Simulation summary

AlB3PNAs2 (space group Cm) by GFN1-xTB (tight binding) (remark: doubtful: the cell and its end members may not have kept one structure) => E_mix (ref. AlB3P2As2 and AlB3N2As2, both Cmm2) 84.60 meV atom⁻¹